a-InGaZnO4 obtained at a quenching rate of 3 K ps⁻¹, Zn atom (bonded to 4 O at 1.93 to 2.00 Å), defect-free, quenched sample 7 | LAK on r²SCAN geometries (remark: such values missed their lab check; a learned potential made the glass) | quadrupole coupling C_Q of ⁶⁷Zn -11.8 MHz